First-principles data

At the SevenNet-l3i5 (machine-learned potential) level, CaAu₂In (P6₃/mmc, hexagonal) shows an energy of formation of -0.64 eV per atom.
At the HISS level, Pb3STe2 (C2/m) shows a volume of 31.4 Å³ per atom.
At the mBEEF level, Ge substituting for Al (site 1 of 2) in Ga3Al2BAs6 (P3m1) (1 in 6) (remark: doubtful: it includes the strain energy of another functional's geometry) shows a substitution energy of 2.07 eV.
When bulk Ti2Rh (phase not stated) is measured, the band gap is 0 eV (a metal, no gap). According to vdW-DF-cx, Ti₂Rh (110) (I4/mmm, tetragonal) (6.4 Å film) has a calculated band gap of 0.00 eV.
At the DFT-PBEsol level, a neutral missing S atom (next to 4 Sc) in Sc₅CuS₈ (F4̄3m, cubic) (28-atom cell, from the pure elements) shows a defect formation energy of 4.29 eV.
According to DFT-HSE06, a neutral missing Te atom (site 2 of 2) in La₆Ge₂AsTe₃ (P1̄, triclinic) (36-atom cell) has a density of states within about 0.4 eV of the Fermi level of 0.312 states/eV per atom.
At the DFT-r2SCAN level, a neutral missing Zn atom in ZnInGeN₃ (P2₁, monoclinic) (36-atom cell) shows a mean outward shift of the defect site's first shell of neighbours of 0.170 Å and a largest shift of a host atom of 0.276 Å.
According to HSE03, a neutral missing Ta atom (next to 2 Fe, 6 Nb and 6 Ta) in Ta₃Nb₂Fe (Cmmm, orthorhombic) (24-atom cell) has a density of states within about 0.4 eV of the Fermi level of 0.960 states/eV per atom, a spin polarisation near the Fermi level of 2.85 %, a net spin moment of the cell of 6.657 μB and a largest spin moment on one atom of 3.028 μB.
According to DFT-PBEsol, WNi₂ (Immm, orthorhombic) has an energy of formation of -0.11 eV per atom.
At the DFT-r2SCAN level, Sr2ZnAl3 (Cm) shows an energy of formation of -0.30 eV per atom.
At the DFT-PBEsol level, Co₃PtNi₂ (001) (I4₁/amd, tetragonal) (15.8 Å film) shows a work function of 4.81 eV.
According to DFT-r2SCAN, a neutral Se-on-Cu antisite in a sheet of Cu₂Sb₂Se₅ (36-atom cell) has a height between the outermost atoms of 6.829 Å, a mean outward shift of the defect site's first shell of neighbours of 0.119 Å and a largest shift of a host atom of 0.893 Å.
At the LAK level, a neutral missing Pd atom (site 2 of 3) in Ca₄RhPd₃ (P4/mmm, tetragonal) (32-atom cell) shows a density of states within about 0.4 eV of the Fermi level of 0.363 states/eV per atom.
At the AM05 level, cesium tetrabromogallate (100) (Pnma, orthorhombic) (12.2 Å film) shows a surface energy of 0.04 J/m².
At the DFT-r2SCAN level, YTaN₂O (Pnma, orthorhombic) shows a mean electron mass of 0.35 electron masses.
According to PET-OMat-S (machine-learned potential), Cu4Mg2TiSnS2Te6 (Cm) has a volume of 27.2 Å³ per atom.
At the PBEsol+DMFT level, wurtz-kesterite Ag₂FeSiS₄ shows a largest lasting moment of a d shell in the paramagnet of 3.280 μB and a largest instantaneous moment of a d shell of 3.358 μB.
At the optPBE-vdW level, a neutral Pt-on-Zr antisite in ZrPt₆Al (P4/mmm, tetragonal) (32-atom cell, from the pure elements) (remark: doubtful: it includes the strain energy of another functional's geometry) shows a defect formation energy of 4.63 eV.
At the r2SCAN+D3(BJ) level, a Rh-on-Ta substitution (site 1 of 2) in 4Hb-tantalum(IV) sulfide (1 in 12) shows a substitution energy of 1.90 eV.
According to DFT-r2SCAN, LaSnBi2 (P4/mmm) has a density of states within about 0.4 eV of the Fermi level of 0.601 states/eV per atom.
According to HISS, Mg₅HfAu₆ (100) (C2/m, monoclinic) (13.9 Å film) (remark: doubtful: it includes the strain energy of another functional's geometry) has a surface energy of 0.86 J/m².
According to EAM (force field), CoNiPt2 (P4/mmm) has a volume of 12.8 Å³ per atom.
At the DFT-r2SCAN level, Y2Sc4P2As3Sb (Cm) shows a calculated band gap of 0.00 eV.
At the DFT-HSE06 level, neutral Ag at an interstitial site in hexagonal perovskite Ba₃LaRu₂O₉ (30-atom cell) (remark: doubtful: the run may have ended in a false, metastable or unconverged electronic or spin state) shows a calculated widest gap near the Fermi level of 0.692 eV and a calculated gap between filled and empty levels of 0.000 eV.
At the DFT-PBEsol level, Sr₂NiO₃Cl (100) (P4/nmm, tetragonal) (7.6 Å film) shows a surface energy of 0.81 J/m².
At the r2SCAN+rVV10 level, TiMnSb (001) (P4/nmm, tetragonal) (6.0 Å film) (remark: doubtful: it includes the strain energy of another functional's geometry) shows a surface energy of 0.83 J/m².
According to WC, ThTlAuSeS₂ (Cmcm, orthorhombic) (remark: doubtful: it includes the strain energy of another functional's geometry) has an energy of mixing from ThTlAuSe3 and ThTlAuS3 in the Cmcm structure of 2.455 meV/atom.
At the MACE-MPA-0 (machine-learned potential) level, a Sb-on-Sn substitution in YRh₂Sn (P4/mmm, tetragonal) (1 in 8) shows a substitution energy of 0.18 eV.
At the DFT-HSE06 level, CsZnAs (010) (C2/m, monoclinic) (6.3 Å film) shows an ionization potential of 3.93 eV.
According to DFT-HSE06, the (100) surface of Cu2In2Sb (C2/m) (8.6 Å film) has a density of states within about 0.2 eV of the Fermi level of 0.429 states/eV per atom.
According to DFT-r2SCAN, a neutral missing S atom (6-fold site) in bismuth trisulfide (P1̄, triclinic) (30-atom cell, Bi-rich) has a defect formation energy of 1.47 eV.
According to TM, a Hf-on-Ti substitution in TiRu₃RhAl₃ (P4mm, tetragonal) (1 in 4) has a density of states within about 0.4 eV of the Fermi level of 0.540 states/eV per atom.